Calculated properties

## InGaAl8As4P6 in Pm, No. 6
OFR2 results
reciprocal of the direction-averaged inverse hole effective mass: 0.300 m_0
median energy of optical transitions: 4.608 eV

## C4H5ClN2O4 in P21/c, No. 14, pressurized to 1.5 GPa
r2SCAN+rVV10 results
remark: doubtful
reciprocal of the direction-averaged inverse hole effective mass: 9.071 m_0

## MgZn5Te6 in P3m1
GLLB-SC results
reciprocal of the direction-averaged inverse hole effective mass: 0.290 m_0

## Be2Mg3Se2Te3 in R3m, on the lattice of Be2Cd3Se2Te3
SCAN results
reciprocal of the direction-averaged inverse hole effective mass: 0.496 m_0

## anatase titanium dioxide in I41/amd, No. 141, applied [001]–[110] shear of +2.25%
r2SCAN results
remark: doubtful
reciprocal of the direction-averaged inverse hole effective mass: 1.477 m_0
experimental value: unstrained TiO2 (anatase, I41/amd): hole mass 0.8 m_e

## Ag2CdSiS3Te in Cm, No. 8
vdW-DF-cx results
reciprocal of the direction-averaged inverse hole effective mass: 0.798 m_0

## Li2TaO3 in C2/m, C2/m order
r2SCAN results
reciprocal of the direction-averaged inverse hole effective mass: 1.659 m_0

## Cs4Ca4AsPSb2 in Aem2, No. 39, pressurized to 4.5 GPa
PBEsol results
remark: doubtful
reciprocal of the direction-averaged inverse hole effective mass: 1.084 m_0

## Bi2AlS4Cl in C2/m, No. 12
LAK results
reciprocal of the direction-averaged inverse hole effective mass: 0.707 m_0

## Cd3STe2 in Imm2, No. 44
LDA results
reciprocal of the direction-averaged inverse hole effective mass: 0.112 m_0

## Sc3GaAl2N6 in Cm, -1.6% uniaxial strain along [001]
PBEsol results
reciprocal of the direction-averaged inverse hole effective mass: 0.560 m_0
strain energy per atom: 2.458 meV per atom
σ (uniaxial, tension positive): -3.924 GPa

## 9R-zinc sulfide
r2SCAN+rVV10 results
reciprocal of the direction-averaged inverse hole effective mass: 0.434 m_0
experimental value: ZnS (wurtzite, P63mc): hole mass 0.6 m_e

## Cd3GeS3Te in Amm2, No. 38, -3% isotropic strain within the (001) plane
r2SCAN results
reciprocal of the direction-averaged inverse hole effective mass: 0.558 m_0
strain energy per atom: 7.419 meV per atom
average of the two in-plane principal stresses (tension taken as positive): -1.500 GPa

## AuS2Cl in C2221, -1% uniaxial strain along [100]
rev-vdW-DF2 results
remark: doubtful
reciprocal of the direction-averaged inverse hole effective mass: 0.726 m_0

## BaCuBiS3 in P21/m, +1.5% uniaxial strain along [010]
r2SCAN results
remark: doubtful
reciprocal of the direction-averaged inverse hole effective mass: 1.723 m_0

## Cs4K2SbP in P-6m2, No. 187
r2SCAN results
remark: doubtful
reciprocal of the direction-averaged inverse hole effective mass: 1.544 m_0

## K3TeF in Pm-3m, No. 221
r2SCAN results
reciprocal of the direction-averaged inverse hole effective mass: 0.760 m_0
arithmetic mean of the Voigt and Reuss shear moduli: 15.82 GPa
VRH Young's modulus: 38.76 GPa
C11: 48.23 GPa
C12: 11.15 GPa

## Cd3Be2Se4Te in R3m, No. 160
r2SCAN results
reciprocal of the direction-averaged inverse hole effective mass: 0.366 m_0
arithmetic mean of the Voigt and Reuss shear moduli: 18.27 GPa
VRH Young's modulus: 49.20 GPa
C11: 71.38 GPa
C12: 38.54 GPa

## C12H14N4O6Hg in P-1, No. 2
HSE06+D3(BJ) results
remark: doubtful
reciprocal of the direction-averaged inverse hole effective mass: 3.122 m_0

## Sn4AtI7 in Cm
LDA results
reciprocal of the direction-averaged inverse hole effective mass: 0.516 m_0

## C7H10O5 in P21, No. 4, pressurized to 3 GPa
rVV10 results
remark: doubtful
reciprocal of the direction-averaged inverse hole effective mass: 6.257 m_0

## Pb2ZnGe2O7 in P-421m, No. 113
r2SCAN results
remark: doubtful
reciprocal of the direction-averaged inverse hole effective mass: 3.022 m_0

## AlN in R3m
PBEsol results
reciprocal of the direction-averaged inverse hole effective mass: 0.734 m_0

## Sr5PbSe6 in P-31m, No. 162
GAM results
reciprocal of the direction-averaged inverse hole effective mass: 0.675 m_0
arithmetic mean of the Voigt and Reuss shear moduli: 22.64 GPa
VRH Young's modulus: 56.42 GPa
C11: 64.31 GPa
C12: 24.53 GPa

## dry ice (carbon dioxide), pressurized to 4 GPa
rVV10 results
remark: doubtful
reciprocal of the direction-averaged inverse hole effective mass: 3.256 m_0

## montroydite (mercuric oxide), uniaxial strain ∥ [010]: -2.4%
r2SCAN+D4 results
reciprocal of the direction-averaged inverse hole effective mass: 1.238 m_0
median energy of optical transitions: 5.710 eV
strain energy per atom: 1.760 meV per atom
σ (uniaxial, tension positive): -1.216 GPa

## ScGaInYN4 in Pm
r2SCAN results
reciprocal of the direction-averaged inverse hole effective mass: 0.866 m_0
arithmetic mean of the Voigt and Reuss shear moduli: 46.71 GPa
VRH Young's modulus: 126.1 GPa
VRH Poisson's ratio: 0.349
longitudinal wave speed cL in a polycrystal: 6.203 km s⁻¹

## K2NaLaF6 in I4/m, No. 87, +0.75% isotropic strain within the (001) plane
PBEsol results
remark: doubtful
reciprocal of the direction-averaged inverse hole effective mass: 4.151 m_0

## MgGaBSe2STe in P1, No. 1
r2SCAN results
remark: doubtful
reciprocal of the direction-averaged inverse hole effective mass: 1.107 m_0

## Li2MgBr4 in Cmmm, No. 65
LDA results
reciprocal of the direction-averaged inverse hole effective mass: 0.765 m_0

## ScAlN2 in C2/m, No. 12, lattice fixed to that of GaAlN2
r2SCAN results
reciprocal of the direction-averaged inverse hole effective mass: 0.431 m_0

## C6Al2Cl10N2S4 in P-1, No. 2, pressurized to 1.5 GPa
r2SCAN+D3(BJ) results
reciprocal of the direction-averaged inverse hole effective mass: 3.210 m_0